DFT results

Pa2ZnAl3 (space group P63/mmc) by DFT-r2SCAN => G 72 GPa, Young's modulus 173 GPa